Computed values

Calculations on water attack on cluster-modeled SiCN (Si(OH)3-NHCH3) with Si-N bond rupture in aqueous solution (microsolvated by 3 additional waters, in pure water, associative channel, not the lowest located) with ωB97M-V/SMD//B3LYP-D4 (remark: this method missed its lab check; ωB97M-V's Si-N barriers are far below those from measured etch rates) yield a largest free energy barrier at 25 °C measured from the reactants or any preceding minimum of 53.5 kJ mol⁻¹.
With r2SCAN-D4/SMD//B3LYP-D4, we obtain for HF-induced Si–Si bond scission in the silicon model cluster Si(SiH3)2(OH)–SiH3 in the aqueous phase (2 added explicit waters, c(etchant) = 1 mol/L, associative path instead of the lowest path located) (remark: this method missed its lab check) a largest free energy barrier at 25 °C measured from the reactants or any preceding minimum of 105.3 kJ mol⁻¹.
Calculations on Si–Ge bond cleavage in SiH2(OH)-GeH3 (a cluster model of SiGe) by F⁻ in aqueous solution (plus 3 explicit H2O, etchant conc. 1 M, proceeding associatively) with ωB97M-V/C-PCM//B3LYP-D4 (remark: this method missed its lab check; rough, as its top isn't a saddle; ωB97M-V's barriers for Ge and SiGe are far above those from measured etch rates) yield a largest free energy barrier at 25 °C measured from the reactants or any preceding minimum of 46.0 kJ mol⁻¹ and a log10 of the Eyring rate constant per bond (s⁻¹) at 25 °C and 1 M etchant of 4.7.
Calculations on the aqueous cleavage of the Si-H bond of Si-H at a corner of a ten-atom cage cut from silicon and capped with H, as on a (111) face (a cluster model of silicon) by F⁻ (3 added explicit waters, c(etchant) = 1 mol/L, associative path instead of the lowest path located) with LC-ωPBE-D3(BJ)/SMD//B3LYP-D4 (remark: this method missed its lab check) yield a largest free energy barrier at 25 °C measured from the reactants or any preceding minimum of 163.2 kJ mol⁻¹.
With LC-ωPBE-D3(BJ)/SMD//B3LYP-D4, we obtain for Ge-N scission by HF at an oxidized Ge nitride surface (aqueous, cluster model Ge(OH)3-NH2) (plus 3 explicit H2O, etchant conc. 1 M, proceeding associatively) (remark: this method missed its lab check; a structure keeps a stray imaginary mode) a largest free energy barrier at 25 °C measured from the reactants or any preceding minimum of 37.8 kJ mol⁻¹ and a log10 of the Eyring rate constant per bond (s⁻¹) at 25 °C and 1 M etchant of 6.2.
Calculations on the reaction in water in which peracetic acid oxidizes the Si–Si bond of SiH2(OH)–SiH2F (a molecular model of silicon) (1 M etchant, +3 explicit H2O, multi-step oxidation) with LC-ωPBE-D3(BJ)/SMD//B3LYP-D4 (remark: this method missed its lab check) yield a largest free energy barrier at 25 °C measured from the reactants or any preceding minimum of 81.4 kJ mol⁻¹ and a log10 of the Eyring rate constant per bond (s⁻¹) at 25 °C and 1 M etchant of -1.5.
With r2SCAN-D4/SMD//B3LYP-D4, we obtain for the breaking of the Ti-O bond in a cluster model of TiO2, Ti(OH)3-OTi(OH)3, on reaction with NH3 in the aqueous phase (3 addl. explicit H2O, 1 M etchant, alt. path (not lowest found), ligand association at the metal first) (remark: this method missed its lab check; the metal has fewer neighbors than in many solids, so may react far more easily than its film; the metal may hold too few waters; ωB97M-V's barriers on metals are below measured ones; forms with a further bridge, which can be much lower, were left out) a largest free energy barrier at 25 °C measured from the reactants or any preceding minimum of 62.2 kJ mol⁻¹.
Calculations on the aqueous cleavage of the Ge-Si bond of GeHF2-SiH3 (a cluster model of SiGe) by F⁻ (3 further explicit waters, etchant at 1 mol/L, an alternative to the lowest path found, associative path) with r2SCAN-D4/SMD//B3LYP-D4 (remark: this method missed its lab check; rough, as a constrained structure stands in for a saddle; ωB97M-V's barriers for Ge and SiGe are far above those from measured etch rates) yield a largest free energy barrier at 25 °C measured from the reactants or any preceding minimum of 135.8 kJ mol⁻¹.